1. a C dangling bond (backed by three Si) with added H near the interface of SiO2 on the polar faces of 4H-SiC (model 3), 0.9 Å into the 4H-SiC from interface 2, the C face, (000-1), of 4H-SiC against SiO2: HSE06 (remark: one site in one model; a lower structure may be missing; this method missed its lab check) ΔE_pass (molecular H2 reference, EF at 4H-SiC midgap, negative if exothermic) -2.12 eV